Computed values

compound & symmetry & system & functional & remark & result \\
\hline
a-InGaO (In:Ga = 1:1) & - & In atom (neighbours O at 2.06, 2.09, 2.11, 2.11 and 2.23 Å; nearest metal Ga at 2.96 Å; 4.76 Å from the defect) at an O vacancy (charge +1; the missing O was bonded to 1 In and 2 Ga; nearest metals Ga at 1.7 Å, In at 1.9 Å, Ga at 2.5 Å, Ga at 3.3 Å and In at 3.4 Å) & HSE06 on r2SCAN geometries & not checked against measurements; a learned potential made the glass; this method's Ga and In couplings were 30 to 70% too small in two measured radicals; the isotropic part lacks core polarization; this form is never the stable one in HSE06 & isotropic hyperfine interaction with the indium-115 nucleus 33.5 MHz; weakest principal hyperfine coupling to the indium-115 nucleus 31.1 MHz; ¹¹⁵In HFCC (intermediate-magnitude principal component) 31.4 MHz; ¹¹⁵In hyperfine coupling tensor principal component (largest in magnitude) 38.0 MHz \\
the aqueous cleavage of the Si-O bond of Si(OH)3-OSiF3 (a cluster model of SiO2) by water (helped by H3PO4) & - & 3 further explicit waters, etchant at 1 mol/L, associative path & LC-ωPBE-D3(BJ)/SMD//B3LYP-D4 & this method missed its lab check; in ωB97M-V/SMD it lies below a neighboring minimum, so is no barrier from that side & free energy of the hydrogen-transfer transition state TS2 with respect to the isolated reactants at 25 °C 55.1 kJ mol⁻¹ \\
ZrCp(NMe2)3 adsorbed on bare monoclinic HfO2(-111) & - & undissociated, 0.76 molecules/nm² & r2SCAN+rVV10 & not checked against measurements & adsorption energy (negative if bound) -3.16 eV \\
amorphous In-Ga-Zn-O (In:Ga:Zn = 2:1:2) & - & O atom (bonded to 2 In and 2 Zn; 3.06 Å from the defect) at an O vacancy holding one H (charge -1; as H on metal; the missing O was bonded to 3 In; nearest metals In at 2.1 Å, In at 2.1 Å, In at 2.2 Å, Ga at 3.3 Å and In at 3.3 Å) & HSE06 on r2SCAN geometries & such values missed their lab check; a learned potential made the glass; metals trap two of the electrons, and in HSE06 such forms are almost never as stable as charge +1 & ¹⁷O C_Q -1.92 MHz \\
cubic AlSb (aluminum antimonide) & F4̄3m & four-layer hexagonal inclusion on (111), for the two interfaces together & PBEsol on r2SCAN geometries & not checked against measurements & planar fault energy 47.5 mJ/m² \\
amorphous In-Ga-Zn oxide (In:Ga:Zn = 5:1:6) & - & O atom (bonded to 1 In, 1 Ga and 2 Zn at 1.88 to 2.29 Å), defect-free, quenched sample 3 & HSE06 on r2SCAN geometries & such values missed their lab check; a learned potential made the glass & ¹⁷O C_Q -2.10 MHz \\
heavily cadmium-doped GaN (P63mc, 6.25% of the gallium replaced, 2.7×10²¹ dopant atoms/cm³) & - & non-SOC calculation, ordered array of neutral impurities, host at its undoped r2SCAN lattice constants & LAK on r2SCAN geometries & not checked against measurements; its carriers are neither clearly free nor bound & spin magnetic moment per dopant atom 1 μB; Cd local moment 0.08 μB; magnetic moment on the ligands of Cd 0.68 μB \\
the gas-phase dissociative electron attachment e⁻ + B(allyl)Me2 → BMe2 + allyl⁻ & - & - & PBE0-D3(BJ)//ωB97X-D3(BJ) & not checked against measurements & reaction threshold energy from thermochemistry at 0 K 3.15 eV \\
2×1-reconstructed Si(001) with rebonded SB steps, otherwise H-terminated & - & reaction SiH4(g) → SiH3* + H* (dissociative adsorption) at two neighbouring rebonded atoms at a step's foot (bare Ge and bare Ge), 4.73 nm² supercell & RPBE//r2SCAN+rVV10 & not checked against measurements & reactant adsorption energy (negative if bound) 0.02 eV; reaction energy with the separated reactants as the zero of energy, to the product -1.47 eV \\
gaseous Sn(OH)3⁺ & - & singlet, cation of: trihydroxotin & ωB97X-D3(BJ) & - & vibrational zero-point energy 1.102 eV; lowest harmonic vibrational frequency 139 cm-1; max. harmonic vib. freq. 3813 cm-1 \\
interfacial N in the Ir(111)/bcc-Ta(110) coincidence-lattice supercell & - & 0.77 nm² of interface per solute atom, supercell with 6:5 surface cells, rotation angle 19.5°, in-plane strains in Ta of 0.8% and -1.3% & RPBE & the same calculation in r2SCAN missed its lab check; an idealized interface, with no sites tried inside the Ta; the conductor would break within itself first & Rice-Wang change in work of separation per solute atom, solute on the Ta fracture surface (negative if embrittling) -1.13 eV \\
polar orthorhombic ZrO₂ (space group 29) with cation-site La at 6.25% and compensating O vacancies on 1.56% of the O sublattice & - & σ = 0, Zr₃₀La₂O₆₃ SQS (one configuration), homogeneous P reversal through P4_2/nmc & r2SCAN+rVV10 & - & mean anion–cation relative displacement 0.505 Å; effective charge per anion over the polarization reversal path -1.97 e \\
the gas-phase protolysis Ir(MeCp)(chd) + HCOOH → Ir(HCOO)(chd) + MeCpH & - & MeCpH: 1-methylcyclopentadiene, chd: 1,3-cyclohexadiene & ωB97X-D3(BJ) & - & length of the newly formed Ir–O bond in the first product 2.16 Å; Mayer bond order (MBO) of the newly formed Ir–O bond in the first product 0.81; Hirshfeld charge of Ir in the first product 0.19 e; d(H–C) of the new bond in the second product 1.11 Å; Mayer bond index for the H-C bond formed in the second product 0.92 \\
reaction NH₃* + I* → NH₂* + HI* on Al-terminated γ-TiAl(110) & - & - & harmonic transition-state theory on RPBE//rev-vdW-DF2 & only an estimate, as no saddle converged & common logarithm of the rate constant of the back reaction in s⁻¹ per site, at 300 °C and unit coverages 9.7 \\
gas-phase dissociation TiCpF → TiF + Cp & - & - & PBE0-D3(BJ)//ωB97X-D3(BJ) & not checked against measurements & bond dissociation energy D_0 4.33 eV \\
m-zirconia & - & Cu substitutional on Zr, most stable geometry for each charge state & HSE06 & not checked against measurements & formation energy relative to the unstrained crystal at -1.5% hydrostatic volume strain, charge -3, Fermi energy at the valence band edge 155 meV; formation energy relative to the unstrained crystal at +1.5% hydrostatic volume strain, charge -3, Fermi energy at the valence band edge -128 meV; ΔE_form (-2% biaxial strain, (001) plane, q = -3, E_F at VBM) 540 meV; ΔE_form (+2% biaxial strain, (001) plane, q = -3, E_F at VBM) -436 meV; formation energy relative to the unstrained crystal at -1% strain under [100] uniaxial stress, charge -3, Fermi energy at the valence band edge 139 meV; formation energy relative to the unstrained crystal at +1% strain under [100] uniaxial stress, charge -3, Fermi energy at the valence band edge -148 meV \\
a 2-atom Cu cluster on bare InP(110) & - & lowest form found, unreacted with the surface & HSE06+D3(BJ)//r2SCAN+rVV10 & the same calculation in r2SCAN+rVV10 missed its lab check; rests on an intact structure that is metastable against reacting with the surface & average binding energy per atom of the supported cluster, free-atom reference (positive = bound) 2.84 eV \\
initially bare Al(111), after adsorbing 4.8 Br per nm² & - & reaction HBr(g) → Br(surface) + 1/2 H2(g), 0.83 nm² cell & r2SCAN+rVV10 & this method missed its lab check; a rebuilt layer, which a real surface needn't reach & cumulative average reaction energy up to this coverage, starting from zero -1.37 eV \\
interstitial F in amorphous In-Ga oxide (In:Ga = 3:1) & - & at a site where it rests at charge -1 as a fluoride ion, with F bonded to In at 2.09 Å, In at 2.34 Å, In at 2.37 Å, Fermi level at the conduction band minimum, against ½F2 & r2SCAN & a learned potential made the glass; not checked against measurements; one site in one model; includes a lasting rearrangement of the glass & formation energy in charge state -1 -2.98 eV \\
ion-pair production in the gas phase (e + ZrOI → ZrO⁺ + I⁻ + e) & - & - & B2GP-PLYP-D3(BJ)//ωB97X-D3(BJ) & not checked against measurements & reaction threshold energy from thermochemistry at 0 K 7.36 eV \\
atomic F adsorbed on hydroxylated tetragonal SrTiO3(001), SrO-ended, with 3.3 OH that bridge two Sr and 3.3 lattice OH per nm² & - & at an adsorbate coverage of 0.83 per square nanometre & r2SCAN+rVV10 & the real surface's reconstruction is left out; the surface is metastable, as it has a lower form; a bond of the surface opens & deformation energy of the substrate 2.66 eV; interaction term of the adsorption energy, with adsorbate and surface in their deformed geometries -5.71 eV; nonlocal dispersion component of E_ads -0.07 eV; change in vibrational zero-point energy (ZPE) due to adsorption 0.04 eV; ω_max of the adsorbate (harmonic) 293 cm-1 \\
gaseous Re(OH)3 & - & name: trihydroxorhenium & PBE0-D3(BJ)//ωB97X-D3(BJ) & not checked against measurements & ionization energy without geometry relaxation 7.62 eV; vertical electron affinity (VEA) 0.33 eV; adiabatic EA 0.51 eV; anion vertical electron detachment energy (VEDE) 1.46 eV \\
gaseous TiF3(OH) & - & - & PBE0-D3(BJ) & - & r(Ti-F) between the central atom and the ligand 1.750 Å; r(Ti-O) between the central atom and the ligand 1.766 Å; partial charge on the central Ti from IAO population analysis 1.74 e; Q_Bader of the central Ti 2.45 e \\
a-InGaZnO₄ at a low density of 4.75 g/cm³ & - & O atom (bonded to 2 In and 1 Ga; 3.20 Å from the defect) at an O vacancy (charge 0; the missing O was bonded to 2 In and 1 Zn; nearest metals Zn at 1.6 Å, In at 1.9 Å, In at 2.5 Å, Ga at 3.0 Å and Ga at 3.5 Å) & LAK on r2SCAN geometries & such values missed their lab check; a learned potential made the glass & ¹⁷O C_Q 4.84 MHz \\